Computed values

We ran ωB97M-V//r2SCAN+rVV10 on the reaction O-H* + O-SiHCl2* → (O)2SiHCl* + HCl (later ligand exchange; following O-H* + SiHCl3 → O-SiHCl2* + HCl; the grafted Si is bonded to one O of the surface) on amorphous InGaZnO4 with 6.9 OH per nm² (1.16 nm² cell) (remark: not checked against measurements; may be largely strain; one patch of a glass that a learned potential made) and found that its reaction energy to the separated products is 0.24 eV, its reaction energy ΔE before by-product desorption, products adsorbed is -0.16 eV and its energy needed to release the adsorbed product into the gas phase is 0.40 eV.
When the gas-phase dissociation In(iPr)3 → In(iPr)2 + iPr is calculated with PBE0-D3(BJ)//ωB97X-D3(BJ) (remark: not checked against measurements), the bond strength (BDE, 0 K) is 2.04 eV.